Q: What does rev-vdW-DF2 give for OCHNCH(O)CO adsorbed on Cu(111) (remark: this method missed its lab check; some starts fell apart, so it may be short-lived)?
A: The E$_{f}$ (vs. H$_{2}$O(g), CH$_{4}$(g), NH$_{3}$(g), H$_{2}$(g)) is 6.03 eV.

Q: What does r²SCAN give for nitrogen substituting for oxygen in amorphous indium zinc oxide with In:Zn = 1:2 (at an O site originally bonded to Zn at 1.95 Å, Zn at 1.98 Å, In at 2.17 Å, In at 2.28 Å, Fermi level at the conduction band minimum, against ½N2 and ½O2) (remark: a learned potential made the glass; not checked against measurements, and a related check on crystals missed; one site in one model; in a larger cell the conduction band may take its electrons)?
A: The E^f (q = -1) is 4.82 eV.

Task: estimate the RPBE//rev-vdW-DF2 result for CH$_{3}$NCH adsorbed on Al-terminated γ-TiAl(110) (remark: the same calculation in rev-vdW-DF2 missed its lab check).
Answer: formation energy taking CH$_{4}$(g), NH$_{3}$(g) and H$_{2}$(g) as reference states 2.94 eV

Task: estimate the HISS result for an interstitial N$_{2}$ molecule in a-GaZnO with Ga:Zn = 2:1 (at a site beside a void where it rests at charge 0 as an N2 molecule, with N bonded to no metal, and N bonded to Zn at 2.20 Å, Fermi level at the conduction band minimum, against N2 gas) (remark: a learned potential made the glass; not checked against measurements; without dispersion; one site in one model).
Answer: E^f (q = 0) 1.20 eV